{"formula": "Ni2Sb3As", "sg": "No. 6", "xc": "r²SCAN", "(ρλ)_max (worst transport axis) [×10⁻¹⁶ Ω m²]": 20.3}
{"formula": "VCr3Mn2", "sg": "Cm", "xc": "r²SCAN", "electric field gradient V_zz at V [×10²¹ V/m²]": 0.33, "V quadrupolar asymmetry parameter η_Q": 0.91, "V quadrupolar coupling constant C_Q (absolute value) [MHz]": 0.413, "position of the highest-frequency peak in the vanadium NQR spectrum [MHz]": 0.081}
{"formula": "Ti4MoSe4", "sg": "No. 87", "xc": "r²SCAN", "shear modulus of elasticity [GPa]": 57.5, "Young's modulus of elasticity [GPa]": 144, "Poisson ratio": 0.25, "volumetric mass density [g/cm^3]": 6.20, "modulus of hydrostatic compression [GPa]": 94.7, "universal elastic anisotropy index": 0.63}
{"formula": "SrCaMg2", "sg": "No. 123", "xc": "r²SCAN", "reflectivity at 450 nm [%]": 60, "reflectivity at 550 nm [%]": 59, "reflectivity at 633 nm [%]": 58, "reflectivity at 650 nm [%]": 58}